{"formula": "VOs", "sg": "Pm-3m", "xc": "MS-B86bl", "formation energy from the elements [eV per atom]": -0.27}
{"formula": "Ag4Cd2Si2Se7S", "sg": "Pm", "xc": "r2SCAN", "formation energy from the elements [eV per atom]": -0.47}
{"formula": "TaV3P2", "sg": "I4mm", "xc": "r2SCAN", "formation energy from the elements [eV per atom]": -0.80}
{"formula": "GaAl3P3Sb", "sg": "Cm", "xc": "PBEsol", "formation energy from the elements [eV per atom]": -0.35}
{"formula": "MgBeGe2As4", "sg": "I-4", "xc": "optPBE-vdW", "formation energy from the elements [eV per atom]": -0.21}
{"formula": "HfTaS3Se", "sg": "P3m1", "xc": "RPA@r²SCAN", "formation energy from the elements [eV per atom]": -1.38}
{"formula": "YLuHgO2", "sg": "I4mm", "xc": "PBEsol", "formation energy from the elements [eV per atom]": -2.57}
{"formula": "RuNiCuAl3", "sg": "P4mm", "xc": "r2SCAN", "formation energy from the elements [eV per atom]": -0.58}